Computed values

ZnIn10Al8SiP20 in P1, triclinic, (-212)-oriented surface | r²SCAN+rVV10 | surface formation energy 0.99 J m-2
(N2O)(SO2F2)2 in P1, triclinic, (011)-oriented surface | r²SCAN+rVV10 | surface formation energy 0.11 J m-2
Ni2PtGa3 in P212121, (010) surface, no spin | r2SCAN meta-GGA | surface formation energy 1.38 J m-2
LiMg26Se26I in F-43m, cubic, (331)-oriented surface | DFT (PBEsol) (remark: may be polar) | surface formation energy 0.62 J m-2
YNi4Ru in Cmmm, orthorhombic, (201)-oriented surface | r2SCAN meta-GGA | surface formation energy 2.04 J m-2
Cs3ZnCl5 in I4/mcm, tetragonal, (101)-oriented surface | r2SCAN meta-GGA | surface formation energy 0.19 J m-2
Ba5Au6 in Cmmm, orthorhombic, (101)-oriented surface | r2SCAN meta-GGA | surface formation energy 0.49 J m-2
Ca4EuO(BO3)3 in Cm, monoclinic, (010)-oriented surface | r2SCAN meta-GGA | surface formation energy 2.10 J m-2